bare Ru(0001), band of the skeletal bend at O bonded to Al, C and Ru (mixed with the skeletal bend at Al bonded to C, O and three Ru; rock of CH3 bonded to C; the lower in wavenumber of 2 such; one mode per cell) at the reacting site after the step AlMe2(OiPr) → AlMe(OiPr)* + Me*, 1.0 nm² cell by rev-vdW-DF2 (remark: such values missed their lab check in r2SCAN+rVV10; the product may have lower forms) => harmonic normal-mode frequency 412 cm^-1
V_O + Cl near the Al<sub>2</sub>SiO<sub>5</sub>/GaN(0001) interface, 0.8 Å into the amorphous Al2SiO5 from interface 1, the Ga face, (0001), of GaN against Al2SiO5 by HISS (remark: one site in one model; a lower structure may be missing; not checked against measurements) => Cl binding energy E<sub>b</sub> (free-atom reference, E<sub>F</sub> at the GaN VBM, positive = bound) 0.77 eV, binding energy with respect to free atomic chlorine for a mid-gap Fermi level in GaN (positive means favourable) 2.80 eV
RuO(NH<sub>2</sub>)F<sub>3</sub> + NH<sub>3</sub> → RuO(NH<sub>2</sub>)<sub>2</sub>F<sub>2</sub> + HF (gas-phase protonolysis) by CCSD(T)//ωB97X-D3(BJ) (remark: the same calculation in ωB97M-V missed its lab check on transition metals' reaction enthalpies) => H(products) − H(reactants) at 298 K -46.7 kJ mol⁻¹
RuTi (Pm-3m), Ca migration by the vacancy mechanism, starting from Ca on Ru's site and a vacancy of Ru, whose lowest pair has Ca moved to Ti's site by RPBE on r2SCAN geometries (remark: not checked against measurements; a structure wasn't relaxed in its final electronic state; may not be converged with the cell's size; the host rearranges differently round the pair and the lone vacancy) => vacancy–solute binding energy, positive for attraction 0.29 eV
the aqueous cleavage of the Ge-N bond of GeF3-NHGe(OH)3 (a cluster model of the oxidised surface of a nitride of Ge) by acid hydrolysis with H3O⁺, 3 further explicit waters, etchant at 1 mol/L, associative path by ωB97M-V/C-PCM//B3LYP-D4 (remark: this method missed its lab check; probably too high, as the hydronium must stay beside the bond) => free energy of the pre-reaction complex with respect to the isolated reactants at 25 °C 40.6 kJ mol⁻¹, ΔG of the first intermediate (adduct) vs. separated reactants at 25 °C 43.9 kJ mol⁻¹, TS2 free energy referenced to the free reactants (H-transfer step, T = 25 °C) 54.6 kJ mol⁻¹, ΔG(IM2) relative to isolated reactants (adduct, T = 25 °C) 20.8 kJ mol⁻¹, Gibbs free energy of the third intermediate (adduct) relative to the separated reactants at 25 °C 15.8 kJ mol⁻¹, G<sub>rel</sub> (TS4, Ge-O formation, 25 °C, zero at separated reactants) 24.8 kJ mol⁻¹
adsorbed layer of N atoms on Al/Ru-terminated RuAl(110), 1.01 nm² cell by rev-vdW-DF2 (remark: not checked against measurements; the surface itself rearranges; may be far too high, as forms that rebuild the surface were set aside) => mean energy of formation per adsorbate from N<sub>2</sub>(g) at 14.8 per nm² -0.12 eV, mean energy of formation per adsorbate from N<sub>2</sub>(g) at 15.8 per nm² 0.73 eV
B3 AlP, substitutional Pd on the Al site (Pd<sub>Al</sub>) by DFT-HSE06 (remark: less sure for a partly filled d or f shell; a charge may not be stable) => (-1/-2) charge transition level above the VBM 1.99 eV, (-1/-2) charge transition level below the CBM 0.30 eV
hexagonal GaN, vacancy–S complex (Vac<sub>Ga</sub>–S<sub>N</sub>), charge -1, spin 1/2, about C1 symmetry, nucleus: Ga with 4 N at 1.94 to 1.95 Å, 4.73 Å from the atom with the most spin by DD-PBE0 on HSE06 geometries => e²qQ/h for ⁶⁹Ga -2.05 MHz, N↑ − N↓ in the atom's Voronoi cell 0.003 electrons